| crystal | symmetry | case | theory | result |
|---|---|---|---|---|
| Mg2O3Se2Zn3 | #1 | - | HSE | theoretical smallest direct gap 2.240 eV; hole effective mass (harmonic mean over directions) 2.086 mₑ |
| AuCoCu4Sn6 | #164 | at 20 GPa | GGA-PBEsol | average volume per atom 16.1 Å³/atom |
| W2C | P-31m | +1% biaxial strain in the (11-20) plane | GGA-PBEsol | density of states N(E) averaged over approximately EF ± 0.2 eV 0.582 states/eV per atom; ΔE vs. the undeformed cell 4.552 meV atom⁻¹; half-trace of the in-plane stress tensor (compression negative) 6.111 GPa |
| FeHf2Si | #59 | - | r2SCAN+rVV10 | magnetic moment 0.32 Bohr magnetons per atom |